Calculated properties

[harmonic transition-state theory on rev-vdW-DF2] reaction Ru(CH2CHCHCH)(PhEt)* → Ru(PhEt)* + CH2CHCHCH* on Ru(0001), PhEt: ethylbenzene (remark: this method missed its lab check on barriers): log10 of the forward rate constant in s⁻¹ (200 °C) = 11.2, log10 of the forward rate constant in s⁻¹ (300 °C) = 11.5, log10 of the forward rate constant in s⁻¹ (400 °C) = 11.7, log10 of the backward rate constant in s⁻¹ (300 °C, per site at unit coverages) = 8.5
[harmonic transition-state theory on rev-vdW-DF2] elementary step SiH₃Br* + * → SiH₃* + Br* on Mo(110) (remark: this method missed its lab check on barriers; it probably has a faster way to split; no saddle, as the path falls straight to the products): log10 of the forward rate constant in s⁻¹ (200 °C) = 11.5, log10 of the forward rate constant in s⁻¹ (300 °C) = 11.7, log10 of the forward rate constant in s⁻¹ (400 °C) = 11.8, log10 of the backward rate constant in s⁻¹ (300 °C, per site at unit coverages) = 1.2, log10 of the reaction probability per collision from the gas (300 °C) = 0.0